Simulation summary

Q: What does GGA-PBEsol give for substitutional S in diamond cubic Si (neutral charge state) (remark: rough, as its electronic state depends on the k-points)?
A: The distance between S and its 4 nearest Si neighbours is 2.45 Å.